We ran HISS on an O vacancy with added H near the interface of amorphous HfO2 on amorphous InGaZn4O7 (0.6 Å into the amorphous InGaZn4O7 from interface 1) (remark: one site in one model; the defect moves or rebonds away from this site; a lower state of another sort isn't counted; a lower structure may be missing; the passivant doesn't stay bonded at the defect; includes a wider rearrangement of the stack; its depth differs with its charge; not checked against measurements) and found that its binding energy of H relative to a free H atom (positive if bound), charge state +2 before and after binding is 0.85 eV. When the band of the bend of OH bonded to two Hf (the highest in wavenumber of 6 such; one mode per cell) at the reacting site before the step O-H* + O-HfCl3* → (O)2HfCl2* + HCl (earlier: HfCl4 binds at O-H and loses Cl as HCl) on amorphous HfO2 surface model (OH coverage = 6.7 nm⁻²) (simulation cell of 1.2 nm²) is calculated with rev-vdW-DF2 (remark: such values missed their lab check in r2SCAN+rVV10; one small patch, and a learned potential made the glass), the ν̃_harm is 1282 1/cm. When the ligand transfer F* + SOCl2 → Cl* + SOFCl, which hands Cl to a top Zr atom (originally bonded to 5 F and 3 O) on fluorinated m-ZrO2(-111), F areal density 18.0 × 10¹⁴ cm⁻² (cell area 1.33 nm²) is calculated with rev-vdW-DF2//r2SCAN+rVV10 (remark: not checked against measurements; other bonds change too; the ligand ends on another atom; the starting site has a lower form; the surface is metastable, as it has a lower form), the ΔE (separated reactants → separated products) is 0.42 eV. We ran HSE06 on r2SCAN geometries on an In atom (bonded to 5 O; to 6 O without the defect; 2.55 Å from the defect) at an O vacancy holding two H (charge +2; as one H on metal and a hydroxyl; the missing O was bonded to 4 In; nearest metals In at 2.1 Å, In at 2.3 Å, In at 2.3 Å, In at 2.6 Å and Ga at 3.5 Å) in amorphous In-Ga-Zn-O (In:Ga:Zn = 3:1:2) (remark: such values missed their lab check, which had only other elements; a learned potential made the glass) and found that its ¹¹⁵In C_Q is 223 MHz. When K replacing Zn in B4 ZnO (q = -1, defect density 1×10²⁰ cm⁻³, RTA at 300 K, without phonon-carrier scattering) is calculated with HSE06 (partly with r2SCAN force constants) + T-matrix and Boltzmann transport (remark: the same calculation in r2SCAN missed its lab check on dopants that give free carriers; the defect's scattering is probably a little low), the frequency at which the cumulative κL reaches 50% of its total is 1.8 THz and the phonon mean free path ℓ at which the normalised accumulated κ is 50% is 120 nm. When an O vacancy with added 2 F near the interface of amorphous Al2O3 on monolayer WSe2 (1.7 Å into the amorphous Al2O3 from interface 1) is calculated with HISS (remark: one site in one model; not checked against measurements), the energy required to remove 2 F as free atoms, with the charge staying at 0 is 11.37 eV, the binding energy (positive if bound) relative to 2 free F atoms (Fermi level at mid-gap of monolayer WSe2) is 11.37 eV and the binding energy (positive if bound) relative to 2 free F atoms (Fermi level at the CBM of monolayer WSe2) is 11.37 eV. We ran ωB97X-D3(BJ) on the reactant complex of the gas-phase ligand exchange AlH(CH3)2 + Al(N(CH3)2)3 → Al(N(CH3)2)(CH3)2 + AlH(N(CH3)2)2 (spin-zero state) and found that its aluminum–hydrogen distance for the bond that the reaction forms is 3.54 angstrom and its MBO of the Al–H bond that forms in the reaction is 0.00. We ran r2SCAN+rVV10//rev-vdW-DF2 on the reaction SiH3N(CH3)2* → N(CH3)2* + SiH3* on Si-terminated MnP-type RhSi(011) (axes b < a < c) precovered with 12.6 Si per nm² (1.58 nm² cell) (remark: the same calculation in rev-vdW-DF2 missed its lab check on clean surfaces' barriers; the surface itself rearranges; the search may have missed a lower arrangement of the layer; DFT didn't follow the whole path) and found that its barrier height from the adsorbed reactant to the transition state is 0.50 eV, its Ea of the reverse step, with the products adsorbed apart as the reference is 1.14 eV and its apparent activation barrier, referenced to the gas-phase reactant is -0.48 eV. When Ga on As's site next to Zn on Ga's site in zinc-blende GaAs in F-43m (charge 0, spin 1/2, about Cs symmetry, nucleus: As with 4 Ga at 2.45 to 2.46 Å, 4.02 Å from the atom with the most spin, mean of 2 alike) is calculated with PBEsol on HSE06 geometries (remark: probably depends on the cell's size), the atomic spin population (Voronoi partitioning) is 0.054 electrons. We ran transition-state theory with Eckart tunneling on ωB97M-V//ωB97X-D3(BJ) on the gas-phase protonolysis of CpRh(butadiene) by CH3CH2OH, giving Rh(CH2CHCHCH2)(CH3CH2O) and CpH (remark: this method missed its lab check on rates) and found that its log10 of the high-pressure-limit rate constant (cm³ molecule⁻¹ s⁻¹) at 100 °C is -34.3, its log10 of the high-pressure-limit rate constant (cm³ molecule⁻¹ s⁻¹) at 200 °C is -30.0, its log10 of the high-pressure-limit rate constant (cm³ molecule⁻¹ s⁻¹) at 300 °C is -27.4 and its log10 of the high-pressure-limit rate constant (cm³ molecule⁻¹ s⁻¹) at 400 °C is -25.4. When one impact of a neutral 15 eV Ar atom on unpassivated a-Al2O3 (impinging along the normal, 0.1 Å from the highest Al atom, its line 0.10 Å from an Al 0.5 Å down from the top and 1.69 Å from an O at the top, 0 K slab, depth counted downward from the host's highest atom, negative above it) is calculated with r2SCAN molecular dynamics (remark: the total energy wasn't well conserved; one trajectory, not a mean; a learned potential made the glass), the potential energy change at 1.3 fs is -0.03 eV, the potential energy change at 8.9 fs is -0.03 eV, the potential energy change at 16.6 fs is 0.21 eV, the potential energy change at 24.4 fs is 2.26 eV, the potential energy change at 31.7 fs is 8.42 eV and the potential energy change at 41 fs is 4.66 eV. When a ligand-transfer intermediate in the gas-phase reaction WHF5 + AlH3 → WH2F4 + AlH2F (spin singlet, original and newly formed bonds coexisting) is calculated with ωB97X-D3(BJ), the aluminum–fluorine distance for the bond that the reaction forms is 1.78 angstrom and the MBO of the Al–F bond that forms in the reaction is 0.67. We ran ωB97M-V//r2SCAN+rVV10 on the reaction Sn(CF3COO)4* → Sn vacancy + Sn(CF3COO)4(g) at a top Sn atom (originally bonded to 5 O and 1 F) on SnO2(110) (rutile, fluorinated, F coverage 9.3 nm⁻²) (cell area 1.29 nm²) (remark: not checked against measurements; a state may be metastable; sensitive to the slab's thickness) and found that its desorption energy of the volatile etch product is 3.66 eV. We ran TASK on r2SCAN+rVV10 geometries on a short-circuited TiN(111)/Hf0.5Zr0.5O2(001)/TiN(111) capacitor with a polar Pca2_1 film and Ti-terminated electrodes (8 cation planes thick, ordered alloy, rock-salt TiN strained to fit the film, single domain, polarization counted from cubic fluorite, with Si in place of all the outermost cations at its top interface, polarized away from the top interface) (remark: not checked against measurements; an interface reacted; the film became distorted at an interface) and found that its out-of-plane E-field in the film (negative if depolarizing) is -7.5 MV/cm. We ran r2SCAN meta-GGA on titania in P42/mnm, no. 136 (rutile structure, shear on the (110) plane in the [001] direction, remaining stresses relaxed to zero) and found that its length of the most stretched Ti–O bond at 0% shear strain is 1.981 angstrom and its length of the most stretched Ti–O bond at 1.4% shear strain is 1.981 angstrom. We ran r2SCAN+rVV10//rev-vdW-DF2 on H loss from adsorbed SiH4 to give SiH3* and H* on the Ni/Si termination of NiSi(111) after preadsorption of 8.6 CO/nm² (A = 1.16 nm²) (remark: the same calculation in rev-vdW-DF2 missed its lab check on clean surfaces' barriers; the surface itself rearranges; the layer rearranges into a higher form than its reference, and a lower one may exist; the barrier may be too low, as DFT didn't follow the whole path) and found that its barrier height from the adsorbed reactant to the transition state is 1.10 eV, its Ea of the reverse step, with the products adsorbed apart as the reference is 1.55 eV and its apparent activation barrier, referenced to the gas-phase reactant is 0.82 eV.